Simulation summary

## Nb2Se (P4/nmm), sheet, 1 layer
r2SCAN+D3(BJ) results
ΔHf: -0.54 eV per atom

## orthorhombic FePt3Ni4 (Immm, no. 71), (010) face, 5.6 Å thick layer
DFT-r2SCAN results
electron work function: 5.11 eV

## monoclinic CsCdInP2 (C2/m, no. 12)
DFT-r2SCAN results
a: 14.04 Å
lattice constant b: 4.352 Å
lattice parameter c: 10.28 Å

## LaPd6Bi (P4/mmm), neutral Pd interstitial, 32-atom cell
HLE17 results
N(E) within ~0.4 eV of EF: 0.411 states/eV per atom

## trigonal Ru9Ir5 (P3m1, no. 156), Co-for-Ru substitution (Co_Ru) (site 4 of 9), 11.1% Co doping
PBEsol+SOC results
N(E) within ~0.4 eV of EF: 0.948 states/eV per atom
maximum spin magnetic moment on a single atom: 1.444 μ_B
maximum absolute local orbital moment: 0.080 μ_B

## hexagonal Fe3GaSn2 (P6/mmm, no. 191), neutral Sn antisite on the Ga site (Sn_Ga), supercell size: 36 atoms
OFR2 results
computed E_gap (HOMO-LUMO): 0.000 eV

## Au2Ag (Fddd)
DFT-r2SCAN results
N(E) within ~0.4 eV of EF: 0.281 states/eV per atom

## Pb4SnSe5 (C2/m), (100) surface, 6.2 Å film
DFT-HSE06 results
computed smallest direct gap: 0.994 eV

## monoclinic Cu2ZnSiO4 (C2/m, no. 12), (010) face, 5.6 Å thick layer
DFT-r2SCAN results
γ_surf: 0.52 J m-2

## rhombohedral K5AuP2 (R-3m, no. 166), (11-20) face, 5.6 Å thick layer
DFT-PBEsol results
computed bandgap: 0.00 eV

## monoclinic Na2Tl3Br5 (C2/m, no. 12)
DFT-PBEsol results
lowest zone-centre optic mode frequency (negative when imaginary): 29.42 cm⁻¹

## Nb2Co (I4/mcm), (101) surface, 3.8 Å film
HISS+SOC results
N(E) within ~0.2 eV of EF: 0.786 states/eV per atom